First-principles data

At the r²SCAN level, monoclinic Zr2In (C2/m) shows a formation energy of -0.30 eV/atom. At the r²SCAN level, Ba2Pt4CuZn3 (P-4m2) shows an electrons per atom (filled shells, Ba 5p) of 6.0, a band centre from the Fermi level (filled shells, Ba 5p) of -13.08 eV, an electrons per atom (filled shells, Pt 5d) of 9.4, a band centre from the Fermi level (filled shells, Pt 5d) of -2.82 eV, an electrons per atom (filled shells, Cu 3d) of 9.8 and a band centre from the Fermi level (filled shells, Cu 3d) of -2.20 eV. At the r²SCAN level, monoclinic Na2GdIO6 (P21/c) shows an electron density of states mass of 1.2 m_e, an effective density of conduction states at 300 K of 3.3e+19 per cm³, a distance to the next conduction band of its spin of 0.06 eV, a hole mass of 4.4 m_e, a hole density of states mass of 8.0 m_e and an effective density of valence states at 300 K of 5.6e+20 per cm³. According to r²SCAN, monoclinic Sr2GdRuO6 (C2/m) has a mean electron effective mass of 0.82 m_e. According to r²SCAN, orthorhombic CaPdIn (Pnma) has a quadrupole coupling size (In) of 156 MHz and a highest NQR line (In) of 26.0 MHz. At the r²SCAN+U level, monoclinic bismuth manganite (C2/c) shows a bulk modulus of 105 GPa. At the r²SCAN level, tetragonal Fe2AlB2 (P4/mbm) shows an interband ε2 (3 eV) of 15 and an interband ε2 (5 eV) of 11. According to r²SCAN, LiBF4 (P3121) has an electron density of states mass of 0.72 m_e, an effective density of conduction states at 300 K of 1.5e+19 per cm³, a distance to the next conduction band of 0.87 eV, a hole density of states mass of 40 m_e, an effective density of valence states at 300 K of 6.3e+21 per cm³ and a distance to the next valence band of 0.00 eV.